{"compound": "cubic Ni₂TiGe", "space_group": "Fm3̄m, No. 225", "method": "r²SCAN", "atomic volume [Å3/atom]": 12.4}
{"compound": "h-GaTe", "method": "HSE06+D3", "E_f [eV per atom]": -0.39, "measured": "GaTe (C2/m): formation enthalpy = -78 kJ/mol (298 K, calorimetry)"}
{"compound": "tetragonal CaPtAl₃", "space_group": "I4mm, No. 107", "system": "neutral Al vacancy (V_Al), μ_Al at the Al-rich limit", "method": "r²SCAN", "E_f [eV]": 1.58}
{"compound": "TbCuTe2", "space_group": "P3m1", "method": "r²SCAN, averaged at 300 K, over all directions", "average hole effective mass [m₀]": 0.44}
{"compound": "(310)-oriented cubic Co₃Sn₇ surface", "space_group": "Im3̄m, No. 229", "system": "ISPIN = 1", "method": "r²SCAN", "workfunction [eV]": 4.32}
{"compound": "(100)-oriented monoclinic C₆O₁₀N₁₀F₂ surface", "space_group": "P2₁/c, No. 14", "method": "r²SCAN+rVV10", "surface energy [J/m2]": 0.13}
{"compound": "trigonal Cu₄MnTe₄", "space_group": "P3̄m1, No. 164", "method": "r²SCAN+rVV10", "magnetic moment [μB/atom]": 0.00}
{"compound": "tetragonal Ag₆ZnGa", "space_group": "P4/mmm, No. 123", "method": "r²SCAN", "density [g/cc]": 9.67, "formation energy with respect to competing phases [meV atom⁻¹]": 36, "E_coh per atom [eV per atom]": 2.68, "electronic DOS g(EF) [per eV per atom]": 0.28}
{"compound": "tetragonal BaCN₂", "method": "HSE", "calculated band-gap energy [eV]": 3.83}
{"compound": "MnAl7Ti8N16", "space_group": "P-1", "system": "(312) surface", "method": "r²SCAN", "workfunction [eV]": 2.83}
{"compound": "(010)-oriented orthorhombic CeTc₄P₂ surface", "space_group": "Cmmm, No. 65", "method": "r²SCAN", "r2SCAN molecular adsorption energy of H₂ [eV]": -0.12}
{"compound": "monoclinic BaY₂F₈", "space_group": "C2/m, No. 12", "method": "HSE", "calculated band-gap energy [eV]": 9.54}
{"compound": "(001)-oriented tetragonal Cr₂Mn₃Ga surface", "space_group": "P4/mmm, No. 123", "method": "r²SCAN", "surface energy [J/m2]": 1.43}
{"compound": "monoclinic Sr₂GdOsO₆", "space_group": "C2/m, No. 12", "method": "r²SCAN", "E_f [eV per atom]": -2.70}
{"compound": "hexagonal SrBe₃O₄", "space_group": "P6̄2c, No. 190", "method": "r²SCAN+rVV10", "E_f [eV per atom]": -3.03}
{"compound": "Sc3ZrGe3", "space_group": "R3c", "method": "r²SCAN", "atomic volume [Å3/atom]": 20.0}
{"compound": "Ba2VO4", "space_group": "P21/c", "method": "r²SCAN+U", "density [g/cc]": 5.33, "formation energy with respect to competing phases [meV atom⁻¹]": -8}
{"compound": "(010)-oriented monoclinic BaCaSb₄ surface", "space_group": "Pm, No. 6", "method": "r²SCAN+rVV10", "workfunction [eV]": 4.07}
{"compound": "KGaSb4", "space_group": "Pnma", "method": "r²SCAN", "E_f [eV per atom]": -0.32}
{"compound": "Zr9O2N4", "space_group": "P-3c1", "system": "(11-23) surface", "method": "RPBE", "DFT (RPBE) adsorption energy for H* [eV]": -1.04}
{"compound": "trigonal LaScCu₂Si₂", "space_group": "P3̄m1, No. 164", "method": "r²SCAN", "E_f [eV per atom]": -0.69}
{"compound": "rhombohedral Ag₃SnTe₃", "space_group": "R3̄, No. 148", "method": "r²SCAN+rVV10", "atomic volume [Å3/atom]": 26.9}
{"compound": "trigonal Ta₆CN₂", "space_group": "P3̄1m, No. 162", "method": "r²SCAN", "lowest zone-centre optical mode frequency [cm-1]": 119, "highest Γ-point phonon frequency without LO–TO splitting [cm-1]": 694}
{"compound": "orthorhombic MgZnS₂", "space_group": "Pna2₁, No. 33", "method": "HSE", "calculated Eg^dir [eV]": 4.08}
{"compound": "Ti4MoTe4", "space_group": "I4/m", "method": "r²SCAN", "density [g/cc]": 6.40, "formation energy with respect to competing phases [meV atom⁻¹]": -8, "E_coh per atom [eV per atom]": 4.46, "electronic DOS g(EF) [per eV per atom]": 0.23}
{"compound": "orthorhombic Sn₁₁ReO₂₄", "space_group": "Pmmm, No. 47", "method": "HSEsol", "magnetic moment [μB/atom]": 0.00}
{"compound": "Ca2ZnS3", "space_group": "Cc", "method": "r²SCAN+rVV10", "magnetic moment [μB/atom]": 0.00}
{"compound": "tetragonal TiCu₂P", "space_group": "I4₁/amd, No. 141", "method": "r²SCAN", "magnetic moment [μB/atom]": 0.00}
{"compound": "MgP2", "space_group": "Pna21", "system": "(100) surface", "method": "r²SCAN", "surface energy [J/m2]": 0.55}
{"compound": "hexagonal CdMoN₂", "space_group": "P6₃mc, No. 186", "method": "r²SCAN+rVV10", "shear modulus G [GPa]": 90, "E [GPa]": 237}
{"compound": "(013)-oriented orthorhombic Y₂Pd₅Zn₅ surface", "space_group": "Pmmm, No. 47", "method": "r²SCAN", "surface energy [J/m2]": 1.31}
{"compound": "Ta10Al6B", "space_group": "P-31m", "method": "r²SCAN", "shear modulus G [GPa]": 104, "E [GPa]": 263}